amorphous InGaZnO4 (cooled at 270 K/ps), In atom (bonded to 6 O at 2.13 to 2.42 Å), defect-free, quenched sample 4 / HSE06 on r²SCAN geometries (remark: such values missed their lab check, which had only other elements; a learned potential made the glass) / quadrupole coupling C_Q of ¹¹⁵In: -183 MHz
amorphous In-Ga-Zn oxide (In:Ga:Zn = 2:1:1), In atom (bonded to 4 O at 2.05 to 2.15 Å), defect-free, quenched sample 5 / r2SCAN (remark: such values missed their lab check, which had only other elements; a learned potential made the glass) / quadrupole coupling C_Q of ¹¹⁵In: 369 MHz / field-gradient asymmetry η: 0.40
amorphous In-Ga-Zn oxide (In:Ga:Zn = 3:1:2), In atom (bonded to 5 O; 3.82 Å from the defect) at an O vacancy (charge +2; the missing O was bonded to 1 In and 2 Zn; nearest metals Zn at 2.2 Å, In at 2.6 Å, Zn at 2.9 Å, Zn at 3.2 Å and In at 3.2 Å) / r2SCAN (remark: such values missed their lab check, which had only other elements; a learned potential made the glass) / quadrupole coupling C_Q of ¹¹⁵In: -172 MHz / field-gradient asymmetry η: 0.49
amorphous InGaO_x (In/Ga = 1/1), In atom (bonded to 5 O; to 6 O without the defect; 3.89 Å from the defect) at interstitial H (charge -1; as a hydroxyl; nearest metals Ga at 2.4 Å, In at 2.6 Å, In at 2.7 Å, Ga at 2.8 Å and Ga at 2.9 Å) / HSE06 on r²SCAN geometries (remark: such values missed their lab check, which had only other elements; a learned potential made the glass; the structure isn't a minimum in HSE06; metals trap two of the electrons, and in HSE06 such forms are almost never as stable as charge +1; includes a lasting rearrangement of the glass) / quadrupole coupling C_Q of ¹¹⁵In: -119 MHz
a-In–Ga–Zn–O with cation ratio In:Ga:Zn = 2:1:2, In atom (with a share of the trapped electrons; neighbours O at 2.12, 2.13, 2.16 and 2.26 Å; nearest metal Zn at 3.07 Å; 1.88 Å from the defect) at an O vacancy (charge 0; the missing O was bonded to 3 In; nearest metals In at 1.8 Å, In at 1.9 Å, In at 2.5 Å, In at 3.2 Å and Zn at 3.5 Å) / LAK on r²SCAN geometries (remark: such values missed their lab check, which had only other elements; a learned potential made the glass) / quadrupole coupling C_Q of ¹¹⁵In: -61 MHz / field-gradient asymmetry η: 0.73
amorphous In2O3, In atom (bonded to 6 O at 2.11 to 2.32 Å), defect-free, quenched sample 2 / HSE06 on r²SCAN geometries (remark: such values missed their lab check, which had only other elements; a learned potential made the glass) / quadrupole coupling C_Q of ¹¹⁵In: 257 MHz
amorphous In-Ga-Zn oxide (In:Ga:Zn = 4:2:3), In atom (with a share of the trapped electrons; neighbours O at 2.11, 2.18, 2.35, 2.42 and 2.43 Å; nearest metal Ga at 2.90 Å; 1.76 Å from the defect) at an O vacancy (charge 0; the missing O was bonded to 2 In and 1 Ga; nearest metals Ga at 1.6 Å, In at 1.8 Å, In at 1.9 Å, In at 3.1 Å and Ga at 3.3 Å) / HSE06 on r²SCAN geometries (remark: such values missed their lab check, which had only other elements; a learned potential made the glass) / quadrupole coupling C_Q of ¹¹⁵In: -230 MHz / field-gradient asymmetry η: 0.83
a-In–Ga–Zn–O with cation ratio In:Ga:Zn = 3:1:1, In atom (bonded to 5 O at 2.05 to 2.17 Å), undefected host, quenched structure no. 1 / r2SCAN (remark: such values missed their lab check, which had only other elements; a learned potential made the glass) / quadrupole coupling C_Q of ¹¹⁵In: 154 MHz / field-gradient asymmetry η: 0.61